r2SCAN predicts that Mg5In [R32, #155] has a theoretical E_gap of 0.0 eV.